Simulation summary

compound, space group, case, functional, remark, result
NbAlSr2O6, "P4/mmm, #123", biaxially strained by -1% in the (100) plane, DFT-LDA, doubtful, hole effective mass (harmonic mean over directions) 1.216 m_0
orthorhombic tridymite (SiO2), C2221, +1.5% uniaxial strain along [010], GLLB-SC, doubtful, hole effective mass (harmonic mean over directions) 2.985 m_0
In4Se3S, P3m1, -, PBE+D3(BJ), -, hole effective mass (harmonic mean over directions) 0.142 m_0; G_H 15.27 GPa; polycrystalline Young's modulus (Hill) 38.65 GPa; elastic constant C11 65.20 GPa; elastic constant C12 22.78 GPa
BiS2, "C2/m, #12", uniaxial strain ε = -1.6% along [100], GGA-PBEsol, -, hole effective mass (harmonic mean over directions) 0.296 m_0; elastic strain energy 1.649 meV atom⁻¹; axial stress under uniaxial loading (tensile positive) -1.377 GPa
NbSeI2, -, ultrathin sheet, AM05, doubtful, hole effective mass (harmonic mean over directions) 5.334 m_0
VTaK2O6, "Amm2, #38", -, DFT-LDA, doubtful, hole effective mass (harmonic mean over directions) 1.588 m_0
Pb2SeTe, -, ultrathin sheet, rev-vdW-DF2, -, hole effective mass (harmonic mean over directions) 0.138 m_0
AlGaIn2O6, "P-6m2, #187", uniaxial strain ε = +1.6% along [0001], GGA-PBEsol, doubtful, hole effective mass (harmonic mean over directions) 1.911 m_0